Simulation summary

According to r2SCAN meta-GGA, chalcopyrite zinc germanium phosphide in I-42d, No. 122 has a ΔH_f of -0.29 eV per atom. In experiments on ZnGeP2 (I-42d), the formation enthalpy is -96.7 kJ/mol.

According to r2SCAN+rVV10, MnGaGe in P4/nmm has a ΔH_f of -0.14 eV per atom.

At the r2SCAN meta-GGA level, tetragonal In2BiP in I-42d, No. 122 shows a ΔH_f of -0.19 eV per atom.

At the r2SCANh level, tetragonal Mg16Sn7Ge8SiP32 in I-4, No. 82 shows a ΔH_f of -0.42 eV per atom.

At the r2SCAN meta-GGA level, orthorhombic WIr2 in Cmcm, No. 63 shows a ΔH_f of -0.31 eV per atom.

According to r2SCAN+rVV10, monoclinic Ti7OsS24 in Cm, No. 8 has a ΔH_f of -1.01 eV per atom.

According to r2SCAN meta-GGA, Na5Hg2 in C2/c has a ΔH_f of -0.16 eV per atom. When Na5Hg2 (phase not stated) is measured, the formation enthalpy is -93.8 kJ/mol.

At the r2SCAN meta-GGA level, monoclinic LaPd2In2 in P2_1/m, No. 11 shows a ΔH_f of -0.77 eV per atom.

According to r2SCAN meta-GGA, MnPd4Al3 in R-3m has a ΔH_f of -0.81 eV per atom.

According to rev-vdW-DF2, tetragonal Ta3Te in P4/nmm, No. 129 has a ΔH_f of -0.15 eV per atom.

At the r2SCANh level, monoclinic Zn16Al15SbO16N16 in Cm, No. 8 shows a ΔH_f of -1.63 eV per atom.

According to r2SCAN+U, beta-zinc pyrovanadate in C2/m, No. 12 has a ΔH_f of -2.13 eV per atom.

According to r2SCAN meta-GGA, tetragonal TmBi2O4Br in P4/mmm, No. 123 has a ΔH_f of -2.21 eV per atom.

At the r2SCAN meta-GGA level, MgTe in F-43m shows a ΔH_f of -1.06 eV per atom. Experiment gives MgTe (wurtzite (B4), P63mc) a formation enthalpy of -208 kJ/mol (298 K).

At the r2SCAN meta-GGA level, monoclinic HfZr2Mn8Al in Cm, No. 8 shows a ΔH_f of -0.15 eV per atom.

At the r2SCAN meta-GGA level, monoclinic RbAlTi3O8 in Cm, No. 8 shows a ΔH_f of -3.19 eV per atom.

At the r2SCAN+rVV10 level, rhombohedral Sn5Te6 in R-3m, No. 166 shows a ΔH_f of -0.27 eV per atom.

At the r2SCAN+U level, triclinic Sr16Cu7TiO28 in P1, No. 1 shows a ΔH_f of -2.37 eV per atom.

At the HSE06 hybrid DFT level, orthorhombic NaAl5Ti2O12 in Pbam, No. 55 shows a ΔH_f of -3.09 eV per atom.

At the r2SCAN+D4 level, YSbSe3 in R3m shows a ΔH_f of -1.19 eV per atom.

At the r2SCAN+rVV10 level, rhombohedral MgZrO3 (magnesium zirconate) in R32, No. 155 shows a ΔH_f of -3.40 eV per atom.

At the r2SCAN meta-GGA level, Cu8Si in I4/mmm shows a ΔH_f of -0.03 eV per atom.

At the vdW-DF-cx level, rhombohedral InSnCl3 in R-3, No. 148 shows a ΔH_f of -1.03 eV per atom.

At the r2SCAN meta-GGA level, KBiGeS4 in P21/c shows a ΔH_f of -0.75 eV per atom.